Simulation summary

Q: What does PET-OMat-S (machine-learned potential) give for Ti₃Mo [Fm3̄m] (remark: doubtful: the cell and its end members may not have kept one structure)?
A: The ΔE_mix vs. Im3̄m Mo and Im3̄m Ti is -75.10 meV/atom.